Simulation summary

compound & space group & functional & lowest ω$_{opt}$(Γ) (< 0 if imaginary) [1/cm] \\
\hline
YPbPI2 & P-6m2 & rVV10 & -94.18 \\